Computed values

LiCaAs (space group Pnma, No. 62), (001) slab, 11.8 Å thick film by DFT-LDA => VBM depth below vacuum 2.90 eV
Pb4SnSSe4 (space group I4/m, No. 87), (100) slab, 9.5 Å thick film by GGA-PBEsol => VBM depth below vacuum 4.53 eV
TiMnPtAl (space group F-43m, No. 216), (110) slab, 8.5 Å thick film by HSE06 hybrid DFT => VBM depth below vacuum 4.96 eV
Ba3In2As4 (space group C2/m, No. 12), (110) slab, 12.5 Å thick film by HISS+SOC => VBM depth below vacuum 4.09 eV
CoRhF6 (space group R-3), (11-20) surface, 9.9 Å film by r²SCAN+rVV10 => VBM depth below vacuum 7.73 eV
ordered In2S1.5Se1.5 (space group C2, No. 5), (100) slab, 9.8 Å thick film by r2SCAN meta-GGA => VBM depth below vacuum 6.15 eV
lead monosulfide (space group P21/m, No. 11), (010) slab, 4.0 Å thick film by EV93 => VBM depth below vacuum 4.29 eV; vs observed: PbS (Fm-3m): ionisation energy = 5 eV (photoemission threshold)
MgTl2SiSe4 (space group I-42m, No. 121), (100) slab, 11.9 Å thick film by AM05 => VBM depth below vacuum 5.66 eV
CsCdAs, (100) film, about 9 Å thick (on the ordered crystal's own axes), with Sb for the outermost As by HSE06 hybrid DFT => VBM depth below vacuum 3.16 eV
lutetium oxyselenide (space group P63/mmc, No. 194), (11-20) slab, 5.6 Å thick film by GGA-PBEsol => VBM depth below vacuum 4.96 eV
Hf2TiO6 (space group P42/mnm, No. 136), (001) slab, 9.4 Å thick film by DFT-LDA => VBM depth below vacuum 5.52 eV
In3Al2PSb4 (space group Cm, No. 8), (010) slab, 6.6 Å thick film by r2SCAN meta-GGA => VBM depth below vacuum 5.04 eV
NaCuZrTe3 (space group Pnma), (001) surface, 10.8 Å film by HSE06 hybrid DFT => VBM depth below vacuum 4.99 eV
CdZn2S2Se (space group R3m, No. 160), (11-20) slab, 7.9 Å thick film by r2SCAN meta-GGA => VBM depth below vacuum 6.15 eV
NaTaOCl4, neutral Ta vacancy in a sheet, 28-atom cell by DFT-LDA => VBM depth below vacuum 7.60 eV
BaCdOS (space group P63mc, No. 186), (11-20) slab, 4.2 Å thick film by HISS => VBM depth below vacuum 5.55 eV